Computed values

Q: What does r2SCAN ΔSCF on r2SCAN+rVV10 geometries give for an O atom (in C8H18HfO2; bonded to C and Hf, and to Hf of the surface) of the adsorbed product of the step O-H* + O-Hf(OtBu)3* → (O)2Hf(OtBu)2* + tBuOH (earlier: Hf(OtBu)4 binds at O-H and loses OtBu as tBuOH) on HfO2(-111) (monoclinic, hydroxylated, 2.3 terminal OH nm⁻² + 2.3 bridging OH nm⁻²) (adsorbate coverage of 0.76 per nm²) (remark: not checked against measurements; the product may have lower forms)?
A: The core-level O 1s binding-energy shift (relative to O bonded to C and Hf in gaseous Hf(OtBu)4) is -0.28 eV, the initial-state part of the O 1s shift (relative to O bonded to C and Hf in gaseous Hf(OtBu)4) is 0.78 eV and the final-state (screening) part of the O 1s shift (relative to O bonded to C and Hf in gaseous Hf(OtBu)4) is -1.06 eV.

Q: What does r2SCAN on HSE06 geometries give for Al on Ga's site next to Ca on Ga's site in β-Ga2O3 in C2/m (charge 0, spin 1/2, on the Ga site with 6 O at a mean 2.00 Å and the Ga site with 6 O at a mean 2.00 Å, about C1 symmetry, nucleus: O with 2 Ga at 1.87 to 1.88 Å and 1 Al at 1.90 Å, 2.6 Å from the atom with the most spin) (remark: in a test radical the isotropic part was over 25% off the all-electron value)?
A: The ¹⁷O isotropic hyperfine coupling constant is -19.2 MHz and the electron–nuclear dipolar coupling constant T for ¹⁷O (A∥ = A_iso + 2T) is -17.2 MHz.

Task: estimate the rev-vdW-DF2 result for adsorbed SiH2CH3 on a NiSi(111) surface terminated by nickel and silicon and already carrying 1.9 acetylacetonate ligands per square nanometer (1.54 nm² cell, acac: acetylacetonate).
Answer: net atoms-in-molecules (AIM) charge of the adsorbate -0.04 e, Δφ on adsorption -0.16 eV and largest harmonic frequency of the adsorbed species 3019 cm⁻¹

Task: estimate the DD-RSH-CAM result for Ge on the Si site in α-Si3N4 (Wyckoff 6c, CN = 4 (N), d_avg = 1.74 Å) (remark: this charge state isn't settled).
Answer: Ge–N nearest-neighbour bond length for charge -4 1.93 Å and germanium displacement from the lattice site in the -4 charge state 0.49 Å

Q: What does rev-vdW-DF2 give for atomic O adsorbed on Ru(10-15) precovered with 1.2 dmbd per nm² (1.69 nm² cell, dmbd: 2,3-dimethylbutadiene)?
A: The net atoms-in-molecules (AIM) charge of the adsorbate is -0.84 e, the Δφ on adsorption is 0.11 eV and the largest harmonic frequency of the adsorbed species is 549 cm⁻¹.

Q: What does PBEsol ΔSCF on HSE06 geometries give for an O atom (bonded to 2 Si at 1.63 Å with an angle of 139°; 2.1 Å from the defect's centre; 4.7 Å into the amorphous SiO2 from the interface at the N face (000-1) of GaN) at an O vacancy (charge 0; 4.1 Å into the amorphous SiO2 from the interface at the N face (000-1) of GaN) in a stack of SiO2/GaN stack with interfaces on the polar GaN faces (remark: atoms' shifts narrowly missed their lab check; one small model of the interface)?
A: The O 1s core-level shift relative to the same atom in the defect-free structure is -0.17 eV, the initial-state O 1s binding energy shift relative to the same atom in the defect-free structure is 0.09 eV and the final-state (screening) contribution to the O 1s binding energy shift relative to the same atom in the defect-free structure is -0.26 eV.

Task: estimate the HSE06 on r2SCAN geometries result for an In atom (bonded to 5 O; to 6 O without the defect; 2.33 Å from the defect) at an O vacancy (charge 0; the missing O was bonded to 1 In, 2 Ga and 1 Zn; nearest metals Ga at 1.5 Å, Zn at 1.7 Å, Ga at 2.3 Å, In at 2.3 Å and Ga at 3.5 Å) in amorphous In-Ga-Zn oxide (In:Ga:Zn = 1:4:1) (remark: such values missed their lab check, which had only other elements; a learned potential made the glass).
Answer: quadrupole coupling constant C_Q of ¹¹⁵In 134 MHz

Task: estimate the r2SCAN result for S at the Σ5 symmetric tilt grain boundary on the (310) plane with [001] tilt axis in fcc Au (one solute per 0.54 nm² of boundary area) (remark: not checked against measurements).
Answer: surface binding energy of the solute relative to a substitutional site in bulk Au, negative for binding, at the most stable site on either fracture surface -2.12 eV

Q: What does rev-vdW-DF2//r2SCAN+rVV10 give for XeF2 on the clean bixbyite Y2O3(111) surface (intact molecule, surface coverage 0.52 nm^-2) (remark: not checked against measurements; at best metastable, as a reacted form is lower in r2SCAN+rVV10)?
A: The binding energy to the surface (negative if bound) is -0.40 eV.

Task: estimate the r2SCAN result for substitutional Se on the Si site at a perfect screw dislocation in cubic Si in Fd-3m (Burgers vector 1/2⟨110⟩, line along ⟨110⟩, core structure: glide set, reconstructed with a double period, one defect per 15.4 Å of line).
Answer: dNN(Se) at the dislocation core, q = +1 2.36 Å, net atomic charge of Se at the dislocation core from Löwdin population analysis, charge state +1 0.02 e, Hirshfeld-projected atomic moment of selenium at the dislocation core for defect charge +1 0.04 μ_B, distance r from the core center, most stable site, charge state +1 1.0 Å and percentage excess in Voronoi volume, in the pristine core, at its preferred site in charge state +1 4.5 %

Task: estimate the HSE06//r2SCAN+rVV10 result for m-ZrO2(001) with 7.5 bridging OH nm⁻², after Cl substitution of 3.7 OH nm⁻² (1.07 nm² surface cell).
Answer: vacuum-level shift ΔE_vac from the unmodified surface, with the slab-interior potential as reference 0.83 eV

Task: estimate the PBEsol result for AlN, layered hexagonal, buckling suppressed by constraint, cation-site dopants Be (16.7%) and Ge (16.7%) (cell and ions relaxed to zero stress, single Al32Be8Ge8N48 SQS cell) (remark: not checked against measurements).
Answer: energy above the wurtzite phase 291.2 meV per formula unit

Task: estimate the harmonic transition-state theory on rev-vdW-DF2 result for the reaction HCl* + O* → OH* + Cl* on Si/Ti-terminated C54-TiSi2(131) (axes a < b < c) (remark: this method missed its lab check on barriers; a reactant or product has no intact minimum).
Answer: log10 of the backward rate constant in site⁻¹ s⁻¹ at 300 °C and unit coverages -2.3

Task: estimate the r2SCAN result for an extra Mo atom in amorphous GeS2 (charge +2, mean over cells' lowest sites) (remark: this method missed its lab check; a learned potential made the glass; the guest binds to a flaw of the glass in some cells; charge or spin leaves the guest in some cells; an electronic state is unsure).
Answer: nearest-neighbor distance of Mo 2.31 Å

Q: What does CCSD(T)//ωB97X-D3(BJ) give for the gas-phase ion-pair process e⁻ + WF4(OH) → WF4⁺ + OH⁻ + e⁻ (remark: not checked against measurements)?
A: The thermodynamic energy threshold E_thr at 0 K is 11.22 eV.

Q: What does rev-vdW-DF2 give for a 6-layer stack of MoS2 in AbA BcB AbA CaC AbA BcB stacking (sites lettered from the bottom, anions in capitals) (remark: not checked against measurements)?
A: The computed VBM–CBM gap is 0.91 eV.

Q: What does rev-vdW-DF2 give for an ordered monolayer of the thiol C11H24S (R-SH → RS* + H*, R = undecyl, H* on a surface anion) on uncoated AlN(10-10) substrate (packing density 3.24 molecules/nm², 1 per supercell) (remark: not checked against measurements)?
A: The average reaction energy per adsorbate (uncoated surface and gas as reference, negative = favourable) is -3.87 eV and the area-normalized reaction energy with respect to the uncoated substrate and the vapor (negative values favorable) is -12.5 eV/nm².

Q: What does RPBE ΔSCF on r2SCAN+rVV10 geometries give for a Cl atom (in BCl2; bonded to B, and to Al of the surface) of the adsorbed product of the step BCl3 → BCl2* + Cl* on clean Al(111) (adsorbate coverage of 0.91 per nm²) (remark: its lab check passed, but had no case like this; the product may have lower forms)?
A: The Cl 2p3/2 binding energy (referenced to the Fermi level, calibrated to one measured line) is 199.45 eV.

Q: What does HSE06 ΔSCF on r2SCAN geometries give for H in an interstitial position complexed with C on the P site in In1 P1 (charge 0, atom: P with 4 In at 2.50 to 2.59 Å, 3.6 Å from the defect) (remark: such values missed their lab check, which had only other elements; one k-point can split like atoms by about 0.3 eV)?
A: The P 2p core-level binding energy shift from the defect-free crystal is 0.21 eV.

Q: What does ωB97M-V/SMD//B3LYP-D4 give for the aqueous cleavage of the In-As bond of In(OH)2(H2O)-AsH2 (a cluster model of InAs) by acid hydrolysis with H3O⁺ (2 further explicit waters, etchant at 1 mol/L, hydrolysis) (remark: this method missed its lab check; includes the metal's uptake of water; the metal may hold too few waters)?
A: The electronic complexation energy (reactant complex minus separated reactants) is -118.1 kJ/mol, the electronic energy of the first transition state relative to the separated reactants (3 H transfers) is -0.8 kJ/mol, the electronic energy of the intermediate relative to the separated reactants (with the bond whole and no new group other than water on the metal) is -63.4 kJ/mol, the ΔE_elec of the In–As bond-breaking transition state TS2 vs. separated reactants is -41.4 kJ/mol and the relative electronic energy of the product complex (separated reactants set to zero) is -52.6 kJ/mol.

Task: estimate the ωB97X-D3(BJ) result for the insertion reaction VOCl3 + SiCl2 → VO(SiCl3)Cl2 in the gas phase (remark: a species has a lower, rearranged form).
Answer: q(V) (Hirshfeld, product) 0.37 e and q(Si) (Hirshfeld, product) 0.26 e

Task: estimate the r2SCAN result for an extra Ni atom in amorphous Y2O3 (charge 0, mean over cells' lowest sites) (remark: a learned potential made the glass).
Answer: Ni Bader charge 0.05 e and N↑ − N↓ 0.0 μ_B

Task: estimate the r2SCAN result for an O atom (bonded to 2 In and 1 Zn; to 2 In and 2 Zn without the defect; 2.52 Å from the defect) at interstitial H (charge -1; as H on metal; nearest metals Zn at 1.8 Å, In at 1.8 Å, In at 2.7 Å, Zn at 3.3 Å and Zn at 3.3 Å) in amorphous In-Ga-Zn oxide (In:Ga:Zn = 3:2:1) (remark: such values missed their lab check; a learned potential made the glass; usually not the lowest form at this charge; the sign means little, as η is near 1).
Answer: C_Q(¹⁷O) 4.48 MHz and EFG asymmetry parameter η 0.97

Task: estimate the rev-vdW-DF2 result for SiH3SiHSiH3 adsorbed on Si-terminated NiSi2(111) precovered with 15.6 Ni per nm² (1.15 nm² cell) (remark: this method missed its lab check on clean surfaces; the surface itself rearranges; an adsorbate has partly split; an adsorbed state may be short-lived).
Answer: formation energy w.r.t. SiH4(g) + H2(g) -2.75 eV and weakening of adsorption relative to the clean surface (positive if weaker) -1.90 eV